According to r²SCAN's bands fitted to HSE06's (with spin-orbit coupling), CuHgZnGaTe4 (I-4) (temperature: 900, bands: hse06, carriers: holes, doping: 19) has a SOC-included HSE06 gap of the input bands of 0.92 eV.

Experimentally, MnTe (zincblende, F-43m) has a band gap of 3.18 eV (film, 10 K). According to DFT-r2SCAN, MnTe (F-43m) has a computed band gap of 2.02 eV.

According to DFT-r2SCAN, VSi2 (Fddd) has a magnetic moment per atom of 0.00 μ_B/atom.

At the DFT-r2SCAN level, Ir2Pt3P10 (P21/c) shows a phonon thermal conductivity κph in the direction where it is highest, from the Boltzmann equation with r2SCAN at 300 K of 50.23 W/m-K.